crystal, symmetry, case, theory, remark, result, measured
Ni8Si, I4/mmm, (411) surface, DFT (r2SCAN), -, E_surf 2.34 J/m2, -
ZnAlSbTe(010) slab, Pmn2₁, -, DFT (r2SCAN), -, E_surf 0.28 J/m2, -
Mn₂Co₂GeSi, Pmc2₁, -, DFT (r2SCAN), -, E_form -0.34 eV per atom, -
Zr₂V₂C₃(311̄) slab, C2/m, sites: 1, "RPA, on RPBE's structures", -, RPA adsorption energy of H -1.11 eV, -
Pt₃Se₄, R3̄m, -, r2SCAN+D4, -, computed E_gap 0.00 eV, -
Sm₃Au₃Sb₄(110) slab, I4̄3d, -, r2SCAN+rVV10, may be polar, E_surf 1.23 J/m2, -
mercury(II) molybdate(111) slab, C2/c, -, DFT (r2SCAN), -, ionization energy 7.69 eV, -
Ga₄GeSb₂S(102) slab, I4̄2m, -, r2SCAN+rVV10, -, ionization energy 4.99 eV, -
ordered GaSb₀.₅P₀.₅(110) slab, I4̄2d, -, DFT (r2SCAN), -, E_surf 0.68 J/m2, -
Hf₆PtSn₂(101̄1) slab, P6̄2m, slab: large, DFT (r2SCAN), -, adsorption energy E_ads of F at the r2SCAN level -3.394 eV, -
GaZr8Ge7O32, I-4, -, hybrid DFT (HSE06), -, computed E_gap 0.00 eV, -
ordered Cd₀.₅Zn₀.₅S, P4̄m2, -, G0W0 from r2SCAN (with r2SCAN's spin-orbit coupling added), -, "computed smallest direct gap from G0W0 with spin-orbit coupling 2.88 eV; computed Eg,dir − Eg (G0W0+SOC) 0.00 eV", -
Mg₅CdS₆, C2/m, -, DD-RSH-CAM with spin-orbit coupling, -, computed DD-RSH-CAM minimum direct gap minus fundamental gap 0.01 eV, -
Zr₁₅TaO₃₂, P1, -, DFT (r2SCAN), -, maximum local magnetic moment 0.29 Bohr magnetons; Js 0.00 T; energy gain of the FM state over the most stable alternative spin configuration -2 meV per magnetic atom, -
CsHgSbSe₃, Cmc2₁, -, HSEsol, -, computed E_gap 1.53 eV, CsHgSbSe3 (orthorhombic): band gap 1.65 eV
Ba₈IrO₂, C2/m, -, "r2SCAN, with faces that a learned potential relaxed and DFT didn't", -, E_form of a 5 nm particle from MLFF-relaxed slabs not re-relaxed in DFT -0.962 eV per atom, -